{"compound": "Al8Mo3", "space_group": "C2/m", "system": "Cl on Al's site, the 4i Al site whose nearest neighbor is Al at 2.68 Å, cell with β = 101°", "method": "RPBE", "remark": "not checked against measurements", "formation energy relative to the most stable Cl site in the extreme Al-rich limit, where a native defect has zero formation energy [eV]": 2.36, "formation energy relative to the most stable Cl site in the extreme Mo-rich limit, where a native defect has zero formation energy [eV]": 0.00, "formation energy above that of the most favorable Cl site, for chemical potentials at the middle of their allowed range [eV]": 0.73}
{"compound": "amorphous indium gallium zinc oxide with an atomic ratio of In:Ga:Zn = 1:2:1", "system": "O atom (bonded to 1 In, 1 Ga and 2 Zn; 2.78 Å from the defect) at an O vacancy (charge +2; the missing O was bonded to 3 Ga; nearest metals Ga at 2.0 Å, Ga at 2.1 Å, Ga at 2.2 Å, Zn at 2.7 Å and Zn at 3.1 Å)", "method": "r²SCAN", "remark": "such values missed their lab check; a learned potential made the glass", "¹⁷O quadrupole coupling constant (C_Q) [MHz]": -3.21, "EFG tensor asymmetry": 0.45}
{"compound": "C2H2 adsorbed on Al-terminated Al3Ta(110)", "method": "rev-vdW-DF2", "d(C_ads–Al_surf), shortest [Å]": 1.98, "d(C_ads–Ta_surf), shortest [Å]": 2.28, "intra-adsorbate C–H bond length [Å]": 1.10, "adsorbate C–C bond length [Å]": 1.41}
{"compound": "undoped tetragonal Hf₀.₅Zr₀.₅O₂ (P42/nmc) with charge-uncompensated vacancies on 1.56% of O sites", "system": "epitaxially strained to the (111) plane of the polar phase at 0% biaxial strain, in its own lowest-energy orientation, single Hf₁₆Zr₁₆O₆₃ SQS", "method": "PBEsol", "remark": "not checked against measurements", "ε_∞ (mean)": 5.60}
{"compound": "hexagonal GaP", "space_group": "P6₃mc", "system": "slip by 1/3[1̄21̄0] on the (101̄0) plane, glide plane in the 2.22 Å interlayer gap", "method": "r²SCAN", "remark": "not checked against measurements", "unstable stacking fault energy γ_usf with in-plane relaxation also allowed [mJ/m²]": 1342, "u_max/u_slip on the γ-line, relaxed both normal to the plane and sideways": 0.5}
{"compound": "clean Ru(0001) surface", "system": "reaction RuO4 → RuO3* + O* at a full inhibitor layer of trimethoxy(propyl)silane (bound by Si(nPr)(OMe)3 → SiC6H15O3* + ½ H2; 1.9 per nm²), less one molecule per cell,, 1.57 nm² of surface per supercell", "method": "r2SCAN+rVV10", "remark": "not checked against measurements", "ΔE_rxn (separated reactants → adsorbed products) [eV]": -5.89}
{"compound": "gas-phase dissociative electron attachment e⁻ + AsEt3 → AsEt2 + C2H5⁻", "method": "r2SCAN-D4//ωB97X-D3(BJ)", "remark": "not checked against measurements", "thermodynamic threshold energy at 0 K [eV]": 2.82}
{"compound": "ytterbium-doped tetragonal Hf₀.₅Zr₀.₅O₂ (space group P42/nmc) with Yb on 12.5% of its cation sites and compensating vacancies on 3.12% of its O sites", "system": "0 GPa, Hf₁₄Zr₁₄Yb₄O₆₂ quasirandom supercell, single configuration", "method": "r2SCAN+rVV10", "ECN of O": 3.5, "d_mean(O), bond length [Å]": 2.165}